Calculated properties

[r2SCAN meta-GGA] ZrZn11 [I41/amd]: volume = 14.7 Å^3/atom
[r2SCAN meta-GGA] MgNbIrZn [F-43m, no. 216]: volume = 15.6 Å^3/atom
[a search for surface states (r²SCAN)] LuAuO2 [R-3m]: calculated energy range of the band gap covered by surface states = 0.03 eV, calculated energy by which filled surface states extend into the bandgap = 0.03 eV, calculated extension of empty surface states into the gap from the conduction band edge = 0.00 eV
[r²SCAN, against HSE06's band edges] Sr₂HfGeO₆ [I4/m, no. 87], Ruᵢ: position of the defect's donor level below E_CBM = 3.22 eV, deepest defect level measured from the nearest band edge = 3.17 eV
[DFT (PBEsol)] Ni₁₁CuSn₂Te₄ [P4mm, no. 99]: incompressibility = 120 GPa
[r²SCAN+rVV10] AuAsS₂ [R-3, no. 148]: incompressibility = 25 GPa
[r²SCAN+U] CuVO₄ [C2/c, no. 15], element: O: formation energy of a surface O vacancy = -0.62 eV
[r²SCAN+rVV10] Mg₂SiSe₄ [I-4, no. 82]: formation energy from the elements = -1.01 eV per atom
[HSE06 hybrid DFT] Rb12SiTe3F10 [Im-3m]: calculated energy band gap = 3.21 eV
[r2SCAN meta-GGA] Pb2HfO4 [P42/mbc]: incompressibility = 55 GPa
[r²SCAN+rVV10] Ca7PbSe6S2 [P4/mmm]: hydrogenic donor binding energy = 35.1 meV, hydrogenic donor radius = 12.7 Å, total (electronic + ionic) dielectric constant ε_0 for screening of a point charge = 16.0
[r2SCAN meta-GGA] Ba₇PdIr₈F₄₈ [P1, no. 1] (remark: the magnetic order is undecided): magnetic moment = 0.06 Bohr magnetons per atom
[a search for surface states (r²SCAN+rVV10)] Mg12Sb3AsN4 [P4/mmm] (remark: may differ on a face or cut of like energy): calculated energy range of the band gap covered by surface states = 0.35 eV, calculated energy by which filled surface states extend into the bandgap = 0.14 eV, calculated extension of empty surface states into the gap from the conduction band edge = 0.20 eV
[r²SCAN with the RPA's correction] CuNbO₄ [I4₁md, no. 109], V_O (q = 0): O vacancy formation energy with RPA correction = -0.13 eV
[the study of doping limits (r²SCAN, against HSE06's band edges)] K2Li2TiO4 [P21/c]: n-type Fermi-level limit below E_C = 1.06 eV
[r2SCAN meta-GGA] KSr₂GdSn₁₂O₁₆ [P3, no. 143]: formation energy from the elements = -1.79 eV per atom